dissociation of adsorbed Rh(hfac)(CO)2 into adsorbed Rh(hfac)(CO) and adsorbed CO on Rh(111) carrying 10.2 preadsorbed Si atoms per nm², 1.57 nm² cell, hfac: hexafluoroacetylacetonate by optB88-vdW//rev-vdW-DF2 (remark: the same calculation in rev-vdW-DF2 missed its lab check on clean surfaces' barriers; the surface itself rearranges; the barrier may be too high, as the path starts above the reactants' lowest state) -> activation barrier from the adsorbed reactant 1.24 eV
tetragonal SrTiO3 (I4/mcm), Zn on Ti's site, charge -1, spin 1/2, about C1 symmetry, nucleus: O with 2 Ti at 1.89 to 2.08 Å and 3 Sr at 2.70 to 2.79 Å, 5.1 Å from the atom with the most spin by DD-PBE0 on HSE06 geometries (remark: this charge is never the stable one; some of the distortion may be the host's own; the sign means little, as η is near 1) -> quadrupole coupling eQVzz/h of ¹⁷O 1.13 MHz
HfZrO4 (Pc), C on O's site next to C on O's site, polar orthorhombic phase, Hf and Zr in alternate (001) planes, charge -1, spin 1/2, on the O site with 2 Hf and 2 Zr at a mean 2.19 Å and the O site with 2 Hf and 2 Zr at a mean 2.19 Å, about C1 symmetry, nucleus: C with 1 C at 1.46 Å, 2 Zr at 2.19 to 2.21 Å and 2 Hf at 2.33 to 2.56 Å, part of the defect and with the most spin by r²SCAN on HSE06 geometries (remark: this charge is never the stable one) -> net spin on the atom (in its Voronoi cell) 0.400 electrons
zincblende aluminum phosphide, point defect Fe_Al, neutral, 5 unpaired electrons by r²SCAN -> on-site force constant of Fe (in any direction) 9.7 eV/Å²
Mg in place of one Mo atom in the top plane of the Mo(111) surface by BEEF-vdW on rescaled rev-vdW-DF2 geometries (remark: the same calculation in rev-vdW-DF2 missed its lab check on pure metals) -> substitution energy (Mg taken from solid Mg, Mo returned to solid Mo) -0.87 eV, segregation energy (from the like site 5.2 Å deep, negative if this site is favored) -2.14 eV
alpha-quartz silica (P3_221), S_O–Hf_Si, charge +1, spin 1/2, about C1 symmetry, nucleus: Si with 3 O at 1.60 Å and 1 S at 2.13 Å, 2.13 Å from the atom with the most spin by r²SCAN on HSE06 geometries (remark: the isotropic part lacks core polarization) -> isotropic ²⁹Si hyperfine coupling a 28.4 MHz, axial ²⁹Si hyperfine coupling b (A∥ = a + 2b) 0.66 MHz
ZrHCl3 + BH3 → ZrH2Cl2 + BH2Cl (gas-phase ligand exchange) by ωB97X-D3(BJ) -> Zr-Cl distance (reacting bond in the first reactant) 2.31 Å, Zr-Cl Mayer bond order (reacting bond in the first reactant) 1.11, Hirshfeld charge on the Zr in the first reactant 0.64 e, B-H distance (reacting bond in the second reactant) 1.20 Å, B-H Mayer bond order (reacting bond in the second reactant) 0.98, Hirshfeld charge on the B in the second reactant 0.18 e
amorphous In-Ga-O with In:Ga = 1:1, Ga atom (bonded to 6 O; 4.00 Å from the defect) at an O vacancy (charge +2; the missing O was bonded to 1 In and 2 Ga; nearest metals In at 2.2 Å, Ga at 2.4 Å, Ga at 2.8 Å, In at 2.9 Å and In at 3.4 Å) by r²SCAN (remark: not checked against measurements; a learned potential made the glass; includes a lasting rearrangement of the glass; without the cell's charged background, about 0.2 eV higher per unit of positive charge; with the core hole its sign may differ) -> initial-state Ga 1s binding-energy shift (relative to its element's mean in the defect-free film) -0.26 eV, initial-state Ga 1s binding-energy shift (relative to the same atom without the defect) 0.02 eV
clean Cu(111), reaction CoCp(CO)2 → Co(C5H5)(CO)* + CO* (dissociative adsorption), 0.88 nm² cell by transition-state theory on RPBE//r²SCAN+rVV10 (remark: r2SCAN+rVV10 missed its lab check on barriers; a structure isn't fully relaxed) -> log10 of the rate of crossing the barrier in s⁻¹ (from the gas at 1 Torr, per free site, 400 °C) -7.6
CH3OH* dissociating to CH3O* + H* on Ru(0001) at 1.9 chd/nm², 1.59 nm² cell, chd: 1,3-cyclohexadiene by harmonic transition-state theory on rev-vdW-DF2 (remark: this method missed its lab check on clean surfaces' barriers; any barrier to entering the layer is left out) -> log10 of the reaction probability per collision from the gas (300 °C, if the layer doesn't block it) -1.5
TS-2 of aqueous OH⁻ attack, with N(CH3)4⁺, cleaving the Si–O bond in Si(OSiH3)(OH)F-OSiH3, a SiO2 cluster model, 3 further explicit waters, etchant at 1 mol/L, its parts already together, associative path; at this point: Si-O breaks by ωB97M-V/SMD//B3LYP-D4 -> Si-O Wiberg bond order (bond to the leaving group) 0.20, intrinsic atomic orbital charge on the central Si 1.94 e, intrinsic atomic orbital charge on the leaving O -1.03 e
elementary step CHOH* → COH* + H* at the Hf/N-terminated (100) surface of HfN by harmonic transition-state theory on RPBE//rev-vdW-DF2 -> log10 of the forward rate constant in s⁻¹ (200 °C) -0.6, log10 of the forward rate constant in s⁻¹ (300 °C) 1.7, log10 of the forward rate constant in s⁻¹ (400 °C) 3.3, log10 of the backward rate constant in s⁻¹ (300 °C, per site at unit coverages) 5.2